DFT results

r2SCAN meta-GGA predicts that Ge at the Σ13 (510)[001] symmetric tilt grain boundary in bcc Mo (areal solute density 1/0.76 nm⁻²) (remark: not checked against measurements) has a surface segregation energy from a substitutional site in bulk Mo, solute left at its as-cleaved site (negative if bound) of -2.23 eV.
r2SCAN meta-GGA gives Cu segregated to the coincidence interface between Mo(110) and Si-terminated 3C-SiC(111) (A = 0.84 nm² per solute, coincidence lattice of 6:5 surface meshes, azimuthal rotation 19.5°, SiC strained by 2.3% and 0.2%) (remark: not checked against measurements; an idealized interface, with no sites tried inside the SiC; includes a transfer of charge that parted faces wouldn't have) a free-surface segregation energy of a solute from a substitutional site in bulk Mo to the SiC fracture surface (negative if bound) of -0.67 eV.
r2SCAN meta-GGA predicts that P at the coincidence interface of Mo(110) with N-terminated wurtzite AlN(000-1) (one solute atom per 0.84 nm², matched at 6:5 surface cells, rotated by 19.5°, AlN strained by 1.4% and -0.6%) (remark: not checked against measurements; an idealized interface, with no sites tried inside the AlN; includes a transfer of charge that parted faces wouldn't have) has a free-surface segregation energy of a solute from a substitutional site in bulk Mo to the AlN fracture surface (negative if bound) of -3.18 eV.
r2SCAN meta-GGA predicts that the Cr impurity at the Mo(110)/bcc-Ta(110) coincidence-site-lattice interface (A = 0.63 nm² per solute, coincidence lattice of 9:8 surface meshes, azimuthal rotation 19.5°, Ta strained by 1.1% and 1.1%) (remark: not checked against measurements; an idealized interface, with no sites tried inside the Ta; an atom of the conductor has entered the other material) has an impurity segregation energy at the cleaved Ta surface with respect to a substitutional site in the Mo bulk (negative values favour segregation) of -1.22 eV.